First-principles data

We ran RPBE//rev-vdW-DF2 on the reaction Al(N(CH3)2)2* → Al(N(CH3)2)* + N(CH3)2* on Al-terminated θ-CuAl2(001) precovered with 13.7 O per nm² (1.46 nm² cell) (remark: the surface itself rearranges; the layer rearranges into a lower form than its reference; the layer has a lower arrangement that the search missed; the saddle has no imaginary mode on a rigid slab; counts from the reactant's rearranged layer; may include a further rebuilding of the surface) and found that its ETS − EIS, with the adsorbed reactant as initial state is 0.12 eV.

When CH₃CH₂OH adsorbed on the Mo(110) surface with 2.3 preadsorbed Cp ligands per nm² (1.75 nm² surface supercell) is calculated with RPBE//rev-vdW-DF2 (remark: the same calculation in rev-vdW-DF2 missed its lab check on clean surfaces; the clean surface's cell may differ in width), the ΔΔE_ads vs. clean surface (positive = weaker binding) is 0.50 eV.

When an O atom (bonded to 3 Zr at 2.02 to 2.09 Å; 2.3 Å from the defect's centre; 5.2 Å into the amorphous Hf0.5Zr0.5O2 from the interface) at an O vacancy (charge 0; 5.6 Å into the amorphous Hf0.5Zr0.5O2 from the interface) in a stack of amorphous Hf0.5Zr0.5O2 on amorphous SiO2 is calculated with PBEsol ΔSCF on HSE06 geometries (remark: atoms' shifts narrowly missed their lab check; one small model of the interface; includes a wider rearrangement of the stack), the O 1s core-electron binding energy shift (ΔCEBE), zeroed at the interior average of the amorphous Hf₀.₅Zr₀.₅O₂ film without the defect is -0.03 eV, the initial-state contribution to the O 1s core-level shift relative to the mean line position inside defect-free amorphous Hf₀.₅Zr₀.₅O₂ is 0.03 eV and the O 1s binding energy shift arising from final-state effects, relative to the average line inside the amorphous Hf₀.₅Zr₀.₅O₂ in the absence of the defect is -0.06 eV.

When Pd incorporated on the C sublattice in HfC (space group Fm-3m, No. 225) (chemical potentials bounded by the elemental phases or spontaneous vacancy formation, competing compounds not considered) is calculated with optB86b-vdW on r2SCAN geometries (remark: not checked against measurements), the Pd impurity formation energy in the Hf-rich limit, referenced to bulk Pd is 2.61 eV and the Pd impurity formation energy in the C-rich limit, referenced to bulk Pd is 4.02 eV.

When RuH₂(O)F₂ + SiH₄ → RuH₃(O)F + SiH₃F (gas-phase ligand exchange) is calculated with ωB97X-D3(BJ) (remark: a species has a lower, rearranged form), the ΔS of reaction at 1 bar and 298 K is 13.8 J/(mol K) and the ZPE correction to ΔH_rxn is 3.6 kJ/mol.

When aqueous-phase [VF₅(H₂O)]− (geometry: octahedral, multiplicity: 2) is calculated with ωB97M-V/SMD//B3LYP-D4 with no outer waters, the WBI_min(V–F) is 0.58, the highest Wiberg bond index (WBI) between V and F is 0.73 and the V–OH2 Wiberg bond index is 0.25.

When an O atom (bonded to 1 In and 3 Zn; 3.98 Å from the defect) at an O vacancy holding two H (charge +2; as one H on metal and a hydroxyl; the missing O was bonded to 2 Ga and 1 Zn; nearest metals Ga at 1.8 Å, Ga at 1.9 Å, Zn at 2.6 Å, Zn at 3.2 Å and Ga at 3.4 Å) in a-InGaZnO (In:Ga:Zn = 1:3:6) is calculated with HSE06 on r2SCAN geometries (remark: such values missed their lab check; a learned potential made the glass), the C_Q(¹⁷O) is 2.31 MHz.

When an In atom (neighbours O at 2.07, 2.14, 2.19 and 2.24 Å; H at 1.89 Å; nearest metal Zn at 2.99 Å; 1.89 Å from the defect) at an O vacancy holding two H (charge +2; as one H on metal and a hydroxyl; the missing O was bonded to 4 In; nearest metals In at 2.2 Å, In at 2.2 Å, In at 2.5 Å, Zn at 3.0 Å and In at 3.1 Å) in a-InGaZnO (In:Ga:Zn = 2:1:3) is calculated with r2SCAN (remark: not checked against measurements; a learned potential made the glass; includes a lasting rearrangement of the glass; without the cell's charged background, about 0.2 eV higher per unit of positive charge; with the core hole its sign may differ), the initial-state In 1s core-level binding energy shift relative to the In average in the defect-free film is 0.39 eV and the initial-state contribution to the In 1s binding energy shift, referenced to the same atom with no defect present is 0.34 eV.

When neodymium-doped ZrO₂ in the polar Pca2_1 phase, Nd on 6.25% of cation sites with compensating V_O on 1.56% of O sites ((111) film, 0% biaxial strain, Zr₃₀Nd₂O₆₃ SQS cell, homogeneous polarization switching with polar and spacer layers interchanged) is calculated with r2SCAN+rVV10 (remark: this method missed its lab check; real films switch at far lower fields), the forward-switching intrinsic Ec, from the steepest gradient of the energy–polarization path is 8.0 MV/cm and the backward intrinsic coercive field (maximum-slope estimate from the switching path) is 3.7 MV/cm.

When Rh incorporated on the Al sublattice in ordered Ga₀.₅Al₀.₅Sb (space group P-4m2, No. 115) (atomically ordered alloy) is calculated with HSE06 (remark: spin-orbit coupling matters here, and is left out; less sure for a partly filled d or f shell; a charge may not be stable), the trap level Et − Ev (−/2−) is 0.97 eV and the trap depth Ec − Et (−/2−) is 0.13 eV.

When the breaking of the Si-N bond by F⁻(aq) in silicon nitride modeled as the cluster SiF₃-N(SiH₃)₂ (associative path, 1 extra explicit water, 1 M etchant) is calculated with LC-ωPBE-D3(BJ)/SMD//B3LYP-D4 (remark: this method missed its lab check; in ωB97M-V/SMD it lies below a neighboring minimum, so is no barrier from that side; with so few waters the separated reactants lie too high, so the etchant seems too reactive), the ΔG of TS1 for Si-F bond formation at 25 °C with respect to the separate reactants is 35.4 kJ/mol.

We ran HSE06 on r2SCAN+rVV10 geometries on monoclinic ZrO₂, space group P21/c, with Si on 3.12% and Sn on 3.12% of cation sites (zero pressure, one Zr₃₀SiSnO₆₄ SQS) (remark: not checked against measurements) and found that its HOMO offset relative to the polar orthorhombic Pca2_1 phase, with levels aligned at the anions is 0.06 eV and its lowest unoccupied level relative to that of the polar Pca21 phase, aligned at the anions is -0.16 eV.

When Be-substituted rocksalt CaO (8 Be_Ca per 16-f.u. cell) (SG P1, 1 SQS cell, unstressed) is calculated with HSE06 on r2SCAN+rVV10 geometries (remark: not checked against measurements; the rock-salt cell is probably only metastable; the rock-salt cell is partly reconstructed), the calculated VBM–CBM gap is 5.38 eV.

When Fe on Ga's site next to interstitial H in β-Ga2O3 (space group C2/m) (on the Ga site with 6 O neighbours at a mean 2.00 Å, net spin 4 μB at charge +2 and 5 μB at charge +1) is calculated with HISS (remark: the pair isn't bound at some charges), the ΔQ (+2/+1) is 2.01 amu^½ Å and the ΔR_max between charge states +2 and +1 is 0.16 Å.

When an isolated slab with 6 metal-atom layers built from bulk P42/nmc Hf₀.₅Zr₀.₅O₂ in the (110) orientation (indexed with a = 3.6 Å, b = 3.6 Å, c = 5.2 Å, alternating Hf/Zr layers, coverage of 4 H₂O per 26 Å² surface cell on each side) is calculated with one-shot HSE06 on r2SCAN+rVV10 orbitals and geometries (remark: the same calculation in r2SCAN+rVV10 missed its lab check; the bare film is only metastable), the E_ads per H₂O on the clean slab (negative if exothermic) is -1.060 eV.

We ran transition-state theory with Eckart tunneling on ωB97M-V//ωB97X-D3(BJ) on the gas-phase oxidative addition of Si₂H₆ to Pt(CH₃)₂(CO)₂ to form Pt(SiH₃)₂(CH₃)₂(CO)₂ (remark: this method missed its lab check on rates; may be far slower at low pressure) and found that its log10 of the per-collision reaction probability at 100 °C in the high-pressure limit is -17.9, its log10 of the per-collision reaction probability at 200 °C in the high-pressure limit is -15.3, its log10 of the per-collision reaction probability at 300 °C in the high-pressure limit is -13.6 and its log10 of the per-collision reaction probability at 400 °C in the high-pressure limit is -12.5.

We ran a collision-limit estimate on ωB97M-V//PBE0-D3(BJ) on the gas-phase reaction Ti(OMe)4 → Ti(OMe)3 + OMe (remark: not checked against measurements; unsure, as CCSD(T) disagrees) and found that its log10 k∞ (s⁻¹), upper bound, 200 °C is -21.3, its log10 k∞ (s⁻¹), upper bound, 300 °C is -14.1 and its log10 k∞ (s⁻¹), upper bound, 400 °C is -9.1.

We ran LAK on r2SCAN geometries on an In atom (bonded to 6 O; 3.40 Å from the defect) at an O vacancy holding two H (charge +2; as one H on metal and a hydroxyl; the missing O was bonded to 3 Ga; nearest metals Ga at 1.9 Å, Ga at 2.0 Å, Ga at 2.4 Å, In at 3.3 Å and Ga at 3.3 Å) in a-InGaO (In:Ga = 1:1) (remark: such values missed their lab check, which had only other elements; a learned potential made the glass) and found that its nuclear quadrupole interaction constant C_Q(¹¹⁵In) is 191 MHz.

We ran optB88-vdW on rev-vdW-DF2 geometries on an ordered monolayer of the carboxylic acid C5H10O2 (R-COOH → RCOO* + ½ H2, R = butyl) on β-Mo₂N, clean (001) surface (coverage 3.69 molecules nm⁻², 2 per surface cell) (remark: not checked against measurements; r2SCAN+rVV10's magnetism here may be an artefact; the uncoated surface has a lower, rebuilt form) and found that its energy change per molecule on reaction of the gas with the uncoated surface (negative if energy is released) is -2.95 eV.

When the H₂O adsorbate on the RhAl(110) slab with mixed Al–Rh termination and a pre-existing adlayer of 6.9 Al(CH₃) units per nm² (1.01 nm² surface supercell) is calculated with r2SCAN+rVV10//rev-vdW-DF2 (remark: the same calculation in rev-vdW-DF2 missed its lab check on clean surfaces), the chemisorption or physisorption energy (negative if bound) is -0.18 eV.

When an ordered monolayer of the carboxylic acid C13H10O2 (R-COOH → RCOO* + ½ H2, R = biphenyl-4-yl) on clean cobalt (0001) surface (coverage 4.76 molecules nm⁻², 2 per surface cell) is calculated with r2SCAN+rVV10 on rev-vdW-DF2 geometries (remark: not checked against measurements; uncertain by about 0.2 μB), the FM slab spin moment difference, coated minus uncoated is 0.2 μB per molecule.

We ran harmonic transition-state theory on rev-vdW-DF2 on the surface reaction CH₂CHCHCH₂_ads → CH₂CHCCH₂_ads + H_ads on Rh(211) with 5.6 × 10¹⁴ cm⁻² of preadsorbed O (1.07 nm² surface supercell) (remark: this method missed its lab check on clean surfaces' barriers; the layer rearranges into a higher form than its reference, and a lower one may exist; the search may have missed a lower arrangement of the layer; any barrier to entering the layer is left out) and found that its log₁₀ of the reaction probability per gas-surface collision at 300 °C, without blocking by the layer is 0.0.

We ran r2SCAN+rVV10 on a C atom (bonded to H and 2 C, and to Ti of the surface; one of 2 alike) of intact adsorbed CoCp(CO)2 on TiN(100) (clean surface) (areal coverage of 0.86 per square nanometer) (remark: partly dissociated, with a bond stretched by over 18%) and found that its d(C–H) is 1.09 Å, its length of the shortest carbon–carbon bond is 1.41 Å, its max. C-C bond distance is 1.43 Å, its adsorbate–surface C–Ti bond length is 2.63 Å and its perpendicular height above the outermost heavy atom of the adsorbate-free substrate is 2.4 Å.

When the reaction Si-O + CH3OH → Si-OCH3 + H-O of one molecule with one Si-O bond in porous OSG (SiCOH) with CH3/Si = 2/3 (Si₂₇C₁₈O₄₅H₅₄ cell) (in the product formed at one typical bond 1.62 Å long, which had 3 O and 1 C around the attacked silicon and 2 Si around the outgoing oxygen at 139° to the bond) is calculated with r2SCAN+rVV10 (remark: the glass is a bond-switching model), the internuclear distance r between the attacked silicon and the leaving oxygen is 3.58 Å, the internuclear distance r between the attacked silicon and the oxygen of the attacking molecule is 1.64 Å, the distance d(O–H) between the molecule's O and the H being transferred is 2.65 Å and the distance between the leaving O and the transferred H is 0.97 Å.